First-principles data

Task: estimate the hybrid DFT (HSE06) result for a Hf dopant on a Zn site (Hf_Zn) in zinc-blende ZnSe.
Answer: nearest-neighbour Hf–Se distance, charge state +2 2.52 angstrom, displacement of Hf from the lattice site in charge state +2 0.07 angstrom, nearest-neighbour Hf–Se distance, charge state +1 2.56 angstrom and displacement of Hf from the lattice site in charge state +1 0.03 angstrom

Task: estimate the r2SCAN+rVV10 result for Hf on As's site in monoclinic As2Se3 [P21/c] (on the 4e site with 3 Se neighbours at a mean 2.42 Å) (remark: this charge state isn't settled).
Answer: nearest-neighbour Hf–Se distance, charge state -1 2.60 angstrom and displacement of Hf from the lattice site in charge state -1 0.67 angstrom

Task: estimate the r2SCAN+rVV10 result for a Hf dopant on a Ge site (Hf_Ge) in cristobalite-like GeSe2 [I-42d].
Answer: nearest-neighbour Hf–Se distance, charge state 0 2.52 angstrom, displacement of Hf from the lattice site in charge state 0 0.01 angstrom, nearest-neighbour Hf–Se distance, charge state -2 2.56 angstrom and displacement of Hf from the lattice site in charge state -2 0.39 angstrom